Calculations on ordered Hf0.8Ti0.2C in R-3m, no. 166 with DFT (PBEsol) yield an E_f of -0.96 eV/atom. With MACE-MPA-0 (machine-learned potential), we obtain for ordered Sn0.125Ge0.25Si0.625 in Cm, no. 8 an E_f of 0.07 eV/atom.